Simulation summary

compound & symmetry & functional & remark & result \\
\hline
(101) α-tungsten silicide surface & - & DFT (PBEsol) & - & surface energy 2.43 J/m² \\
(100) SrLaNiRuO₆ surface & Pc, No. 7 & DFT (r2SCAN) & may be polar & surface energy 1.38 J/m² \\
Zn₃TeSe₂ & Cc, No. 9 & derived from HSE06, and from the study of doping limits (r2SCAN+rVV10, against HSE06's band edges) & - & span between the two doping limits 2.59 eV \\
Cu₇Be & P4/mmm, No. 123 & DFT (r2SCAN) & - & shear modulus 55 GPa; Young's modulus 147 GPa \\